Calculated properties

| compound | symmetry | method | splitting between the lowest and next conduction bands at the conduction band minimum [eV] | smallest energy separation to the next band among states near the valence band maximum [eV] | m$_h$* along the lightest direction [m₀] | m$_h$* along the heaviest direction [m₀] | abs(E$_v$↑ − E$_v$↓) [eV] | splitting between the top two valence bands at the VBM [eV] |
|---|---|---|---|---|---|---|---|---|
| magnesium tungsten nitride Mg$_3$WN$_4$ | Pmn2$_1$, #31 | r2SCAN | 0.00 | 0.00 | 1.70 | 2.90 | 0.00 | 0.29 |
| sodium cadmium sulfate | C2/c, #15 | r2SCAN+rVV10 | 1.51 | 0.00 | 2.25 | 8.57 | 0.00 | 0.21 |
| gadolinium zirconate | Fd-3m, #227 | r2SCAN+rVV10 | 1.10 | 0.00 | 1.56 | 1.56 | 0.00 | 0.17 |
| Pr3Re2O10 | C2/m | r2SCAN+rVV10 | 0.47 | 0.86 | 5.90 | 31.71 | 0.00 | 1.06 |